- tetragonal SrCaTi2N4 in P4mm: vdW-DF2 min. optical phonon freq. at Γ (imag. as negative) 96.45 cm^-1